Formula & System & Theory & Remark & ²H C_Q [MHz] & Quadrupolar asymmetry parameter ηQ \\
\hline
amorphous form of InGaZnO4 & H atom (neighbours In at 1.85 Å (which has 4 O), In at 1.97 Å (4 O); nearest O at 2.65 and 2.74 Å) at an O vacancy holding two H (charge +2; as one H on metal and a hydroxyl; the missing O was bonded to 2 In and 1 Zn; nearest metals In at 2.0 Å, In at 2.3 Å, Zn at 2.7 Å, Ga at 3.4 Å and Ga at 3.6 Å) & DFT-r2SCAN & such values missed their lab check, which had only other elements; a learned potential made the glass; the structure isn't a minimum in HSE06 & 0.045 & 0.61 \\